{"compound": "Ga2AlInAs2BiSb", "space_group": "Pm, monoclinic", "system": "neutral Li_i, cell size N_atoms = 32", "method": "PBEsol", "max. displacement of host atoms [Å]": 0.203}
{"compound": "Zr2CSe", "space_group": "R-3m, rhombohedral", "system": "neutral N_i, cell size N_atoms = 28", "method": "PBEsol", "max. displacement of host atoms [Å]": 0.610}
{"compound": "Sc2GaAlO6", "space_group": "Cm", "system": "neutral H interstitial, 30-atom cell", "method": "r2SCAN", "max. displacement of host atoms [Å]": 0.212}
{"compound": "Cd2AlNbS6", "space_group": "R3, rhombohedral", "system": "neutral Cd_i, cell size N_atoms = 30", "method": "PBE", "max. displacement of host atoms [Å]": 1.349}
{"compound": "SnGeSi6O16", "space_group": "C2, monoclinic", "system": "neutral V_O (site 4 of 8), cell size N_atoms = 24", "method": "r2SCAN", "max. displacement of host atoms [Å]": 0.492}
{"compound": "Zr2TiSnN4Cl4", "space_group": "Fmm2, orthorhombic", "system": "neutral Zr_i, cell size N_atoms = 36", "method": "PBE+D3(BJ)", "max. displacement of host atoms [Å]": 0.939}
{"compound": "CdNiO2", "space_group": "R-3m, rhombohedral", "system": "neutral O_i, cell size N_atoms = 32", "method": "PBEsol", "max. displacement of host atoms [Å]": 0.608}
{"compound": "TaRu3", "space_group": "Pm-3m, cubic", "system": "neutral O_i, cell size N_atoms = 32", "method": "PBEsol", "max. displacement of host atoms [Å]": 0.178}